Calculated properties

Task: estimate the DFT (r2SCAN) result for a (010) slab of B27 FeB (4.4 Å film) (remark: doubtful: it includes the strain energy of another functional's geometry).
Answer: surface energy γ 2.99 J m-2